First-principles data

crystal; space group; case; method; remark; result
CuAu-I ordered InGaAs2; -; substitutional Rh on the Ga site (Rh_Ga), net magnetization 1 μB (q = +1), 2 μB (q = 0); HISS; "the spin is unsure; such values missed their lab check"; "vertical emission energy for radiative electron capture at charge state +1 0.58 eV; vertical excitation energy from the VBM to the defect level, initial charge state +1 0.36 eV"
amorphous Si3N4 with NH2 and NH surface densities of 4.3 and 4.3 nm⁻²; -; "etch step (*N)Si(OH)3 + H2O(g) → *NH + Si(OH)4(g) (H2O breaking the last Si-N back bond; once the site has reacted with 2 H2O), Si site with initial Si-O bond lengths of 1.62, 1.64 and 1.64 Å and Si-N of 1.75 Å, cleavage of the 1.75 Å bond, 1.16 nm² surface cell"; transition-state theory on r2SCAN+rVV10; "this method missed its lab check on barriers; its edge-sharing tetrahedra may be unusually reactive; one patch of a glass that a learned potential made; one site of one small amorphous model; the surface is metastable, as it has a lower form"; "log10 of the rate constant in s⁻¹ for reaction from the adsorbed state at 25 °C -14.3; log10 of the rate constant in s⁻¹ for reaction from the adsorbed state at 250 °C -3.0; log10 of the rate constant in s⁻¹ for reaction from the adsorbed state at 600 °C 3.1"
alpha-quartz germanium(IV) oxide; -; H–H complex (H_i–H_i), charge +1, spin 1/2, about C1 symmetry, nucleus: H with 1 O at 0.98 Å, part of the defect, 2.47 Å from the atom with the most spin; HSE06; this charge is never the stable one; "isotropic component of the ¹H hyperfine tensor -2.21 MHz; ¹H anisotropic hyperfine constant b (A∥ = a + 2b) 3.20 MHz; Voronoi atomic spin population ρ 0.004 electrons; s-orbital spin population in the atom's PAW sphere -0.001 electrons"
a-Zr2Al2O7; -; reaction Zr-O + H2 → Zr-H + H-O of one molecule with one Zr-O bond, a single bond of length 2.12 Å selected for low TS energy, target Zr bound to 6 O, departing O bound to 2 Al plus 1 Zr at 108° and 130° from the bond; PBE0-D3(BJ) on r2SCAN+rVV10 geometries; "a learned potential made the glass; the attacked bond doesn't fully break"; "calculated gamma-point energy gap of the simulation cell at the TS geometry 6.03 eV; calculated Γ–Γ gap of the periodic cell in the product configuration 5.85 eV"
monoclinic HfO2; P21/c; Si on Hf's site next to Ti on Hf's site, charge -1, spin 1/2, about C1 symmetry, nucleus: Hf with 7 O at 2.05 to 2.25 Å, 3.33 Å from the atom with the most spin; HSE06; "hardly checked against measurements for such a metal; the isotropic part lacks core polarization"; "A_iso(¹⁷⁷Hf) 10.7 MHz; ¹⁷⁷Hf anisotropic hyperfine parameter b (A∥ = a + 2b) -0.27 MHz"
wurtzite AlN; P63mc; C on N's site next to C on N's site, charge -1, spin 1/2, about Cs symmetry, nucleus: Al with 3 N at 1.90 to 1.91 Å and 1 C at 1.91 Å, 3.63 Å from the atom with the most spin, mean of 2 alike; HSE06; the isotropic part lacks core polarization; "principal ²⁷Al hyperfine coupling of smallest magnitude -15.1 MHz; aluminum-27 A-tensor principal value ranked second by magnitude -16.8 MHz; largest-magnitude principal component of A(²⁷Al) -17.3 MHz"
amorphous 2:3:1 indium-gallium-zinc oxide; -; "Zn atom (bonded to 3 O; to 4 O without the defect; 3.19 Å from the defect) at interstitial H (charge -1; as a hydroxyl; nearest metals Ga at 2.3 Å, In at 2.8 Å, In at 2.8 Å, In at 2.9 Å and Ga at 2.9 Å)"; r2SCAN; "such values missed their lab check; a learned potential made the glass; metals trap two of the electrons, and in HSE06 such forms are almost never as stable as charge +1; includes a lasting rearrangement of the glass"; "⁶⁷Zn quadrupolar coupling constant C_Q 7.7 MHz; asymmetry parameter of the nuclear quadrupole interaction 0.89"
reaction Ru(C6H6)(tmm)* → Ru(C6H6)* + tmm* on Ru(0001) precovered with 10.1 O per nm²; -; 1.59 nm² cell, tmm: trimethylenemethane; harmonic transition-state theory on r2SCAN+rVV10//rev-vdW-DF2; "the same calculation in rev-vdW-DF2 missed its lab check on clean surfaces' barriers; the path may rise further; only an estimate, as no saddle converged; may be too fast, as any rise to the separated fragments isn't counted"; "200 °C forward rate constant, log10(k/s⁻¹) 4.7; 300 °C forward rate constant, log10(k/s⁻¹) 6.0; 400 °C forward rate constant, log10(k/s⁻¹) 6.9; log10(reaction probability per collision from the gas) at 300 °C, site blocking by the layer ignored -0.2"
hydroxylated anatase TiO2(001), with 4.7 terminal OH per nm²; -; "reaction O-H* + O-Ti(OtBu)3* → (O)2Ti(OtBu)2* + tBuOH (later ligand exchange; following O-H* + Ti(OtBu)4 → O-Ti(OtBu)3* + tBuOH; the grafted Ti is bonded to one O and one OH of the surface), 1.28 nm² cell"; ωB97M-V//r2SCAN+rVV10; not checked against measurements; "reaction energy to the separated products 1.53 eV; E_rxn to the isolated products, best site sampled 0.62 eV; reaction energy, final state = products on the surface before desorption 0.13 eV; desorption energy E_des (gaseous product) 1.40 eV"
amorphous Ga-Zn-O with Ga:Zn = 5:1; -; "O atom (bonded to 3 Ga; 3.95 Å from the defect) at interstitial H (charge +1; as a hydroxyl; nearest metals Ga at 2.4 Å, Zn at 2.5 Å, Ga at 3.0 Å, Ga at 3.1 Å and Ga at 3.2 Å)"; HSE06 on r2SCAN geometries; "such values missed their lab check; a learned potential made the glass"; ¹⁷O quadrupolar coupling constant C_Q 5.48 MHz
lone Mo adatom on the Pb-alloyed Al(111) surface, with Pb in 25% of top-layer sites; -; -; r2SCAN+rVV10; "not checked against measurements; the adatom is metastable, as it's lower once it enters or rearranges the surface; functionals disagree on its spin; the added element's arrangement is assumed"; surface migration energy by the hopping mechanism, easiest direction 0.841 eV
monoclinic ZrO2; P21/c; N on O's site next to N on O's site, charge +1, spin 1/2, on the O site with 3 Zr at a mean 2.09 Å and the O site with 3 Zr at a mean 2.09 Å, about C1 symmetry, nucleus: Zr with 6 O at 2.04 to 2.30 Å and 1 N at 2.22 Å, 3.07 Å from the atom with the most spin; HSE06; "the isotropic part is numerically unsure by about 3 MHz; the isotropic part lacks core polarization"; "A(⁹¹Zr) principal value (smallest in magnitude) -48.0 MHz; ⁹¹Zr principal hyperfine coupling constant of intermediate magnitude -49.6 MHz; largest-magnitude principal value of the ⁹¹Zr hyperfine tensor -70.6 MHz"
clean Ti(0001); -; "surface Ti atom (bonded to 9 Ti, and to Co of the adsorbate; level with the adsorbate-free surface's top heavy atom) beside the adsorbed product of the step CoCp(CO)2 → Co(C5H5)(CO)* + CO*, at a coverage of 0.84/nm²"; r2SCAN+rVV10; the product may have lower forms; "smallest bonded Ti–Ti distance 2.72 Å; maximum Ti–Ti bond length 3.05 Å; distance from surface Ti to the bonded Co atom of the adsorbate 2.39 Å"
elementary step Si2H6* → SiH3SiH2* + H* on NiSi2(111) (Si termination) with PF3 pre-adsorbed at 1.7 per nm²; -; slab area 1.15 × 10⁻¹⁴ cm² per cell; r2SCAN+rVV10//rev-vdW-DF2; "the same calculation in rev-vdW-DF2 missed its lab check on clean surfaces' barriers; an adsorbed state may be short-lived"; reverse reaction barrier with respect to separately adsorbed products 1.61 eV
A-lanthanum sesquioxide; -; vacancy–Si complex (V_La–Si_La), charge -1, spin 1/2, about C1 symmetry, nucleus: La with 7 O at 2.26 to 2.93 Å, 2.51 Å from the atom with the most spin; HSE06; this charge is never the stable one; "Voronoi atomic spin population ρ -0.005 electrons; integrated d spin density inside the atomic PAW sphere -0.003 electrons; f-orbital spin population in the atom's PAW sphere -0.001 electrons"
gas-phase reaction CoCp(CO)2 + Si(OH)(OSiH3)3 → Co(OH)(CO)2 + Si(OSiH3)3(cyclo[CHCHCHCHCH]); -; "second reactant: a molecular model of a lone silanol; surface modeled: silica"; ωB97M-V//ωB97X-D3(BJ); "not checked against measurements; another of the model's groups binds in the highest saddle, which may lie too low"; ΔH‡(298 K) relative to separated reactants on the singlet surface 250.0 kJ/mol
Si(NH2)2(OH)-NH2 + HO2⁻ (O-O intact) in aqueous solution, Si-N bond cleavage (silicon nitride cluster model); -; plus 3 explicit H2O, etchant conc. 1 M, proceeding associatively on a path other than the lowest found; LC-ωPBE-D3(BJ)/SMD//B3LYP-D4; "this method missed its lab check; ωB97M-V's Si-N barriers are far below those from measured etch rates"; overall free-energy barrier ΔG‡ (25 °C, largest climb from the reactants or any earlier minimum) 40.6 kJ/mol
an isolated pair of neutral Ta and Hg atoms; -; lowest electronic state found, head-on collision, by centre-of-mass energy; scalar-relativistic MP2; not checked against measurements; distance of closest approach at 300 eV 1.013 Å
gaseous SiH2F; -; name: fluorosilyl radical; binary-encounter-Bethe (BEB) theory on G0W0 levels//ωB97X-D3(BJ); not checked against measurements; "electron-impact total ionization cross section (TICS) at 10 eV 0.0726 Å²; electron-impact total ionization cross section (TICS) at 12 eV 0.281 Å²; electron-impact total ionization cross section (TICS) at 15 eV 0.702 Å²; electron-impact total ionization cross section (TICS) at 20 eV 1.70 Å²; electron-impact total ionization cross section (TICS) at 30 eV 3.31 Å²; electron-impact total ionization cross section (TICS) at 50 eV 4.60 Å²"
w-ZnS; -; stress-free, lowest unconstrained path found for polarization reversal in 48 formula units; HSE06 on r2SCAN+rVV10 geometries; -; calculated band gap (at the transition state) 3.49 eV
Ge-O bond cleavage in Ge(SiH3)3-OH by OH⁻(aq), with Ge(SiH3)3-OH as a model cluster for SiGe; -; 3 added explicit waters, c(etchant) = 1 mol/L, along the associative path; PBE0-D3(BJ)/SMD//B3LYP-D4; this method missed its lab check; "free energy of the pre-reaction complex with respect to the isolated reactants at 25 °C 5.2 kJ/mol; activation free energy ΔG‡ from the isolated reactants to TS1 at 25 °C (H transfer with formation of the Ge-O bond) 33.2 kJ/mol; Gibbs energy of the addition intermediate at 25 °C measured from the isolated reactants 31.6 kJ/mol; relative Gibbs energy of TS2 (Ge-O cleavage and H transfer, 25 °C, separated reactants = 0) 32.2 kJ/mol; ΔG of the product complex vs. separated reactants (25 °C) 3.9 kJ/mol"
gas-phase abstraction Cu(P(CH3)3)(acac) + CH3 → Cu(CH3C(O)CHC(CH2)O)(P(CH3)3) + CH4; -; acac: acetylacetonate; PW6B95-D3(BJ)//ωB97X-D3(BJ); the same calculation in ωB97M-V missed its lab check on transition metals' reaction enthalpies; enthalpy of reaction at 298 K -51.0 kJ/mol
zinc-blende gallium monoarsenide; -; Sn–Mg complex (Sn_Ga–Mg_Ga), charge 0, atom: Mg with 4 As at 2.53 to 2.55 Å, part of the defect; PBEsol ΔSCF on r2SCAN geometries; "such values missed their lab check, which had only other elements; one k-point can split like atoms by about 0.3 eV; the frozen core may make Mg's shifts 10 to 20% too large"; Mg 2p XPS chemical shift vs. Mg on the Ga site (q = -1) 0.26 eV
bare α-Al2O3 (1-102) substrate; -; C atom (bonded to 2 C and N) of intact adsorbed aniline, at a coverage of 0.82/nm²; PBEsol ΔSCF on r2SCAN+rVV10 geometries; not checked against measurements; C 1s core-level shift relative to C bonded to N and 2 C in gas-phase aniline 0.15 eV